| crystal | space group | case | functional | remark | result |
|---|---|---|---|---|---|
| corundum (Al$_2$O$_3$) | - | $\mathrm{Y_{Al}}$–$\mathrm{N_{O}}$ complex, charge 0, spin 1/2, about C1 symmetry, nucleus: Al with 5 O at 1.83 to 1.99 Å and 1 N at 1.92 Å, 1.92 Å from the atom with the most spin | PBEsol on HSE06 geometries | the sign means little, as η is near 1 | ²⁷Al quadrupolar coupling constant 4.24 MHz |
| wurtzite AlN | P6$_3$mc, no. 186 | $\mathrm{Sc_{Al}}$–$\mathrm{Li_{Al}}$ complex, charge 0, spin 1, about Cs symmetry, nucleus: Al with 4 N at 1.87 to 1.88 Å, 1.88 Å from the atom with the most spin, mean of 2 alike | PBEsol on HSE06 geometries | - | ²⁷Al quadrupolar coupling constant 2.61 MHz; site spin magnetisation (Voronoi-cell integration) -0.001 electrons |